DFT results

Hf₆NiGa₂ intermetallic (space group P6̄2m)
functional: WC
density of states within about 0.2 eV of the Fermi level: 1.057 states/eV per atom